Task: estimate the PET-MAD-S 1.6+D3(BJ) (machine-learned potential) result for rhombohedral Al₅P₄As (R3m, no. 160).
Answer: lowest zone-centre optic mode frequency (negative when imaginary) 63.99 cm-1

Task: estimate the PET-OMat-S (machine-learned potential) result for orthorhombic RuNi₃Si₈ (Cmmm, no. 65).
Answer: lowest zone-centre optic mode frequency (negative when imaginary) 84.71 cm-1